Within ωB97M-V//ωB97X-D3(BJ), the gas-phase dissociation Hdmpd⁺ → CH3C(CH)CH3⁺ (rearranged) + CH3CCH2 (parent molecule: 2,4-dimethyl-1,3-pentadiene) (remark: not checked against measurements) is found to have a dissociation energy at 0 K of 3.83 eV. the gas-phase dissociation CoMe(CO)2⁻ → CoMe(CO)⁻ + CO was studied in ωB97M-V//ωB97X-D3(BJ) (remark: not checked against measurements; unsure, as CCSD(T) disagrees; spin-contaminated), where its dissociation energy at 0 K equals 0.80 eV. Within ωB97M-V//ωB97X-D3(BJ), TeH(SiH$_3$)⁺ → Te(SiH$_3$)⁺ + H (gas phase) (remark: not checked against measurements) is found to have a dissociation energy at 0 K of 2.72 eV. the gas-phase dissociation NHBr2⁻ (in loosely held pieces) → NBr2⁻ (as loosely held pieces) + H was studied in ωB97M-V//ωB97X-D3(BJ) (remark: not checked against measurements), where its dissociation energy at 0 K equals 3.48 eV. Within ωB97M-V//ωB97X-D3(BJ), VO$_2$⁺ → VO⁺ + O (gas phase) (remark: not checked against measurements; unsure, as CCSD(T) disagrees; the double hybrid and the other functionals disagree) is found to have a dissociation energy at 0 K of 3.79 eV. the gas-phase dissociation InCl2(NEtMe)⁻ → InCl2⁻ + NEtMe was studied in ωB97M-V//ωB97X-D3(BJ) (remark: not checked against measurements), where its dissociation energy at 0 K equals 0.85 eV. Within ωB97M-V//ωB97X-D3(BJ), the gas-phase dissociation GaMeBr2⁻ → GaBr2⁻ + CH3 (remark: not checked against measurements) is found to have a dissociation energy at 0 K of 1.21 eV. Within ωB97M-V//ωB97X-D3(BJ), the dissociation of MgCl(NCO)⁺ into MgCl⁺ and NCO in the gas phase (remark: not checked against measurements) is found to have a dissociation energy at 0 K of 1.85 eV. the gas-phase dissociation AlBr3(C2H4)⁺ → AlBr2(C2H4)⁺ + Br was studied in ωB97M-V//ωB97X-D3(BJ) (remark: not checked against measurements), where its dissociation energy at 0 K equals 1.02 eV. the gas-phase dissociation Ge(O)Me⁺ → GeO⁺ + CH3 was studied in ωB97M-V//ωB97X-D3(BJ) (remark: not checked against measurements), where its dissociation energy at 0 K equals 3.17 eV. the gas-phase dissociation HMe-amd⁺ → CH3NHCNCH3 + CH3⁺ (parent molecule: N,N'-dimethylacetamidine) was studied in ωB97M-V//ωB97X-D3(BJ) (remark: not checked against measurements), where its dissociation energy at 0 K equals 5.72 eV. the gas-phase dissociation BMeF2⁺ → BF2 + CH3⁺ was studied in ωB97M-V//ωB97X-D3(BJ) (remark: not checked against measurements; a structure keeps a stray imaginary mode), where its dissociation energy at 0 K equals 2.77 eV.